Calculated properties

| Formula | Symmetry | Case | Method | Remark | a_iso(²⁷Al) [MHz] | b(²⁷Al) = (A∥ − A_iso)/2 [MHz] |
|---|---|---|---|---|---|---|
| corundum (Al2O3) | - | molybdenum replacing aluminum, charge +1, spin 1, about C1 symmetry, nucleus: Al with 6 O at 1.83 to 1.99 Å, 3.54 Å from the atom with the most spin, mean of 2 alike | PBEsol on HSE06 geometries | the isotropic part lacks core polarization | 8.33 | 0.90 |
| wurtzite AlN | P63mc | Fe on Al's site, charge 0, spin 5/2, about C3v symmetry, nucleus: Al with 4 N at 1.88 to 1.90 Å, 3.09 Å from the atom with the most spin, mean of 3 alike | PBEsol on HSE06 geometries | the isotropic part lacks core polarization | 2.46 | 0.74 |